formula; symmetry; system; method; CBM effective mass [mₑ]
O2PbSeZr; P4/mmm, tetragonal; -; DFT-PBEsol; 0.14
Ge2N2O; Cmc21; -3.6% biaxial strain in the (100) plane, other dimensions held; DFT-PBEsol; 0.32
Ga3In2N6Sc; P3m1, trigonal; -; RPBE; 0.16
Bi2NiO6Sn; R3, rhombohedral; -; PBE+U; 0.78